Simulation summary

surface-bound CH3C on the (0001) facet of ruthenium, lateral cell area: 1.02 nm²; rev-vdW-DF2; mean formation energy per adsorbate (1.0 per nm², against CH4(g) and H2(g)): 0.80 eV; mean formation energy per adsorbate (2.9 per nm², against CH4(g) and H2(g)): 0.83 eV; mean formation energy per adsorbate (3.9 per nm², against CH4(g) and H2(g)): 0.86 eV; mean formation energy per adsorbate (5.9 per nm², against CH4(g) and H2(g)): 0.92 eV; mean formation energy per adsorbate (6.9 per nm², against CH4(g) and H2(g)): 0.94 eV; mean formation energy per adsorbate (7.9 per nm², against CH4(g) and H2(g)): 0.97 eV
Ni/Si-terminated NiSi(010) surface with an adsorbed OH layer (lattice constants b < a < c), lateral cell area: 1.16 nm²; optB88-vdW//rev-vdW-DF2 (remark: not checked against measurements); mean formation energy per adsorbate (0.9 per nm², against H2O(g) and H2(g)): -1.26 eV; mean formation energy per adsorbate (6.9 per nm², against H2O(g) and H2(g)): -1.44 eV